At the HSE06+D3 level, CdMgSeTe (space group R3m, #160) shows a volume of 29.3 Å³/atom.

At the DFT (r2SCAN) level, Nd(HCO2)(SO4)·H2O (space group P4_1, #76) shows a density of 3.54 g/cm³ and an energy above competing phases of 44 meV/atom.